Computed values

1. LaFeO3 (lanthanum ferrite) (space group Imma): r2SCAN+SOC MAE density 0.10 MJ/m³, MAE 0.040 meV per magnetic atom
2. GaN/In0.125Al0.6875Ga0.1875N on GaN(0001): HSE06+SOC (remark: this method failed a lab check: barrier for holes) valence band offset Ev(GaN) − Ev(In0.125Al0.6875Ga0.1875N) 0.385 eV
3. Sc3P (space group Cmcm): r²SCAN TN 205 K, fastest spin-wave speed 38 km s⁻¹
4. Ca2Rh3Au (space group R-3m), 197Au Mössbauer spectroscopy: r²SCAN gold quadrupole splitting Δ -3.47 mm/s, principal EFG component Vzz at the Au site -32.7 ×10²¹ V/m², Au quadrupolar asymmetry parameter ηQ 0.00
5. YAgAu2Ga2 (space group P-3m1), 197Au Mössbauer spectrum: r²SCAN gold quadrupole splitting Δ 1.70 mm/s, principal EFG component Vzz at the Au site 16.1 ×10²¹ V/m², Au quadrupolar asymmetry parameter ηQ 0.00
6. Ag3OsF8 (space group P2): r2SCAN+rVV10 magnitude of ms(Os) with SOC 1.32 μ_B
7. V3Cr2Rh (space group P4/mmm): r2SCAN+SOC mL(Cr) with spins along the c direction -0.005 μ_B, Cr orbital magnetic moment (spin quantization axis along a) -0.004 μ_B
8. monolayer BiOCl on Bi(01-12): r2SCAN+rVV10 with HSE06 band edges (remark: this method failed a lab check: a barrier's change between two contacts, against spectra) ΦBn -0.331 eV
9. Sr3Te2S (space group P-3m1): HSE06+SOC thermopower S (undoped, a direction, 900 K) -284 uV/K, intrinsic Seebeck coefficient along the c axis at 900 K -1040 uV/K
10. Mg8Rh2Ir (space group C2/m), 193Ir Mössbauer spectrum: r²SCAN iridium quadrupole splitting Δ -1.63 mm/s, principal EFG component Vzz at the Ir site -10.5 ×10²¹ V/m², Ir quadrupolar asymmetry parameter ηQ 0.24
11. FeCo3Pt (space group P21/m): r2SCAN+SOC Fe orbital magnetic moment (spin quantization axis along [−0.71 0 1]) 0.066 μ_B, Pt orbital magnetic moment (spin quantization axis along [−0.71 0 1]) 0.097 μ_B, orbital moment μL of Fe for b-axis magnetisation 0.068 μ_B, orbital moment μL of Pt for b-axis magnetisation 0.094 μ_B
12. AgPSe3 (space group C2/m), hole transport: HSE06+SOC Seebeck coefficient at 600 K and a carrier concentration of 1e+18 cm⁻³ 718 uV/K, Seebeck coefficient at 600 K and a carrier concentration of 1e+19 cm⁻³ 520 uV/K, Seebeck coefficient at 600 K and a carrier concentration of 1e+20 cm⁻³ 323 uV/K, Seebeck coefficient at 600 K and a carrier concentration of 1e+21 cm⁻³ 138 uV/K
13. PbI2/GaSe bilayer: r2SCAN+rVV10 with HSE06 band edges conduction band offset Ec(PbI2) − Ec(GaSe) -0.973 eV
14. MoN (10-10)/SrTiO3 (100) stack: r2SCAN+rVV10 interface dipole 0.53 eV
15. LaAuSb2 (space group P4/nmm): PBE+D3 bulk elastic modulus 74 GPa
16. Sc2FeNiC (space group P4/mmm): r2SCAN+SOC MAE density -0.067 MJ/m³, MAE -0.031 meV per magnetic atom
17. K2RhF8 (space group C2/m): r²SCAN total magnetic moment per atom 0.00 μ_B/atom
18. Zr in place of Ni at the interface of NiSi(010) on Si(001), 0.84×10¹⁴ per cm²: r²SCAN (remark: another sort of site lies lower; a nearly equal site gives another shift; an idealized interface; this method failed its lab check) energy of segregation to the interface from within NiSi -1.46 eV, n-SBH shift relative to the undoped interface -0.03 eV
19. ordoñezite (zinc antimonate), W_Sb, at the chemical potential limit most favorable to the defect: r2SCAN with HSE06 band edges (remark: further charges may be stable) formation energy at the VBM for charge state +1 -2.11 eV, formation energy at the VBM for charge state 0 0.50 eV
20. Sc3MnGa2 (space group Cmmm): r2SCAN+SOC Mn orbital magnetic moment (spin quantization axis along a) 0.013 μ_B, orbital moment μL of Mn for b-axis magnetisation 0.012 μ_B
21. Sr2MgPd4Sb3 (space group P-4m2): r²SCAN shear modulus of elasticity 20.5 GPa, Young's modulus 56.6 GPa, universal anisotropy 1.0
22. C18H20N6O10 (space group C2): r2SCAN+rVV10 shifted to the HSE06 gap V-number 5.9
23. Ba2OTe (space group P4/nmm), La_Ba, Wyckoff position 2a at (0.75, 0.25, 0), chemical potentials most favourable to the defect: r2SCAN+rVV10 with HSE06 band edges (remark: further charges may be stable) formation energy for EF in the middle of the band gap -1.22 eV
24. TiTaMn2 (space group P4/mmm): r²SCAN universal anisotropy 0.82